Calculated properties

| crystal | symmetry | case | method | remark | strain energy per atom [meV atom⁻¹] | uniaxial tensile stress (negative in compression) [GPa] |
|---|---|---|---|---|---|---|
| PuIr2Si2 | P4/nmm | [110] axis strained by +2.25%, remaining dimensions unchanged | MACE-MPA-0 (machine-learned potential) | not the ground state | 5.410 | 4.372 |